First-principles data

When Se on O's site in bixbyite In2O3 (space group Ia-3) (charge +1, spin 1/2, about C1 symmetry, nucleus: In with 6 O at 2.16 to 2.22 Å, 3.44 Å from the atom with the most spin) is calculated with r2SCAN on HSE06 geometries (remark: this charge is never the stable one; the isotropic part lacks core polarization), the isotropic hyperfine coupling constant a_iso for ¹¹⁵In is -56.1 MHz and the ¹¹⁵In anisotropic HF coupling A_aniso (A∥ = A_iso + 2A_aniso) is -1.31 MHz.
We ran rev-vdW-DF2 on adsorbed CH on Rh(211) with preadsorbed C at 5.6 atoms/nm² (1.07 nm² cell) (remark: the layer rearranges into a lower form than its reference) and found that its nearest-neighbour C_ads–Rh_surf distance is 1.96 angstrom and its r(C–H) within the adsorbate is 1.10 angstrom.
When Mo(cyclo[CCHCHCHCH])* → Mo* + cyclo[CCHCHCHCH]* on Si-terminated Mo5Si3(110) is calculated with optB88-vdW//rev-vdW-DF2 (remark: the same calculation in rev-vdW-DF2 missed its lab check; a much lower path may exist; DFT didn't follow the whole path), the activation barrier relative to the adsorbed reactant is 2.50 eV.
We ran r2SCAN ΔSCF on r2SCAN+rVV10 geometries on an O atom (in C12H28HfO4; bonded to C and Hf; one of 3 alike) of reacted Hf(OiPr)4 (split into C9H21HfO3 (on O) and C3H7O (on Si)) on amorphous SiO2 with 4.1 Si-CH3 groups/nm² (coverage 0.34 per nm²) (remark: its lab check passed, but had no case like this; one small patch, and a learned potential made the glass; other products may be lower) and found that its O 1s BE (vs. E_vac of the adsorbate-free surface, one-point calibration to experiment) is 536.07 eV, its EB(O 1s) − EB(substrate O 1s) is -1.27 eV, its initial-state O 1s chemical shift referenced to the substrate signal is -0.75 eV and its screening component of the substrate-referenced oxygen 1s binding-energy shift is -0.52 eV.
We ran PBEsol ΔSCF on r2SCAN+rVV10 geometries on a surface Mo atom (bonded to 10 Mo, and to 2 C of the adsorbate; 0.2 Å above the adsorbate-free surface's top heavy atom; one of 2 alike) beside intact adsorbed MgCp2 on adsorbate-free Mo (110) facet (coverage 0.89 per nm²) (remark: its lab check passed, but had no case like this; partly dissociated, with a bond stretched by over 18%) and found that its EB(Mo 3d5/2) − EB(substrate Mo 3d5/2) is -0.02 eV.
When an F atom (in F5Mo; bonded to Mo; F-Mo 1.85 Å; one of 2 alike) of reacted MoF6 (split into F5Mo (on O and W) and F (on W)) on O(2×1)/W(110) with threefold-hollow adsorption at θ_O = 0.5 (coverage 0.88 per nm²) is calculated with r2SCAN ΔSCF on r2SCAN+rVV10 geometries (remark: not checked against measurements; other products may be lower), the F 1s binding energy shift relative to F bonded to Mo in gas-phase MoF6 (work function of the adsorbate-free surface added) is -4.38 eV, the F 1s BE shift, initial-state part (adsorbate-free surface WF added, reference: F bonded to Mo in gas-phase MoF6) is -1.45 eV and the F 1s BE shift due to final-state effects, referenced to F bound to Mo in MoF6 vapor (WF of the adsorbate-free surface added to the BE) is -2.93 eV.
We ran PBEsol on rescaled r2SCAN geometries on the Cu-F complex (substitutional Cu and off-center substitutional F on two Ru sites) in ruthenium metal (space group P63/mmc, no. 194) (96-site supercell, 3.57 Å apart, on lattice sites 4.27 Å apart, sharing 3 host neighbours, F beside 3 Ru) (remark: the same calculation in r2SCAN missed its lab check on indium's pairs in Cu and Ag; may include binding to the vacancy beside F) and found that its binding energy Eb (positive values indicate an attractive interaction) is 0.028 eV.
We ran LC-ωPBE-D3(BJ)/SMD//B3LYP-D4 on the aqueous cleavage of the Si-N bond of SiF3-N(SiH3)2 (a cluster model of silicon nitride) by HF2⁻ (4 further explicit waters, etchant at 1 mol/L, associative path) (remark: this method missed its lab check; ωB97M-V's Si-N barriers are far below those from measured etch rates) and found that its Gibbs free energy of activation ΔG‡ at 25 °C for the greatest climb from the reactants or any previously reached minimum is 32.5 kJ/mol and its log10 k (Eyring, per bond, k in s⁻¹, 25 °C, 1 M etchant) is 7.1.
We ran HSE06 ΔSCF on r2SCAN+rVV10 geometries on a surface O atom (bonded to 2 Hf, and to Zr of the adsorbate; 0.5 Å below the adsorbate-free surface's top heavy atom; one of 2 alike) beside the adsorbed product of the step O-H* + ZrCp(NMe2)3 → O-Zr(C5H5)(NMe2)2* + HNMe2 on hydroxylated monoclinic HfO2(001), with 7.6 bridging OH per nm² (coverage 0.95 per nm²) (remark: its lab check passed, but had no case like this; the product may have lower forms) and found that its O 1s BE (vs. E_vac of the adsorbate-free surface, one-point calibration to experiment) is 534.91 eV and its EB(O 1s) − EB(substrate O 1s) is -0.40 eV.
When the decomposition of SiCl3I* into SiCl3* and I* over Si/Ti-terminated TiSi2(131) in the C54 phase (lattice constants ordered a < b < c) is calculated with harmonic transition-state theory on optB88-vdW//rev-vdW-DF2 (remark: the same calculation in rev-vdW-DF2 missed its lab check on barriers; an adsorbate has partly split; it probably has a faster way to split), the base-10 logarithm of the forward reaction rate constant in s⁻¹ at 200 °C is 10.0, the base-10 logarithm of the forward reaction rate constant in s⁻¹ at 300 °C is 10.4 and the base-10 logarithm of the forward reaction rate constant in s⁻¹ at 400 °C is 10.6.
When gaseous Cr(CO)4(PMe3)⁺ (quartet, cation of: tetracarbonyl(trimethylphosphine)chromium) is calculated with ωB97M-V//ωB97X-D3(BJ) (remark: a ground state's spin is unsure), the electronic spin-state splitting E_doublet − E_quartet is 0.05 eV.
We ran r2SCAN on an O atom (bonded to 3 In and 1 Zn; 2.81 Å from the defect) at an O vacancy (charge +2; the missing O was bonded to 2 In and 1 Ga; nearest metals Ga at 2.2 Å, In at 2.3 Å, In at 2.4 Å, Zn at 3.0 Å and In at 3.0 Å) in amorphous indium gallium zinc oxide with an atomic ratio of In:Ga:Zn = 4:1:1 (remark: such values missed their lab check; a learned potential made the glass; includes a lasting rearrangement of the glass) and found that its ¹⁷O quadrupolar coupling constant C_Q is -2.13 MHz and its EFG asymmetry parameter η is 0.71.